Ga4GeSb2Se [I-42m], temperature: 600, carriers: electrons, doping: 19; r2SCAN; electron drift mobility along the second-best axis at T = 600 K from AMSET: 883 cm²/(V s); ratio of POP to total scattering rate for electrons in the pristine crystal at T = 600 K: 88 %; intrinsic electron–polar-phonon scattering rate at 600 K: 15.1 per ps; μ_e (n = 10¹⁹ cm⁻³, 600 K, AMSET): 474 cm²/(V s); AMSET n-type conductivity at 600 K for n = 10¹⁹ cm⁻³: 771 S/cm; maximum n-type power factor along the best axis at 600 K (AMSET): 31.1 μW/(cm K²)